DFT results

compound & symmetry & system & functional & E(ε) − E(0) [meV atom⁻¹] & average in-plane normal stress (+ tensile, − compressive) [GPa] \\
\hline
CdZnTe2 & #156 & +1.6% biaxial strain in the (0001) plane & MACE-MPA-0+D3(BJ) (machine-learned potential) & 4.239 & 1.296 \\
MgZnTe2 & P3m1 & +4.5% biaxial strain in the (11-20) plane & LAK & 30.94 & 3.270 \\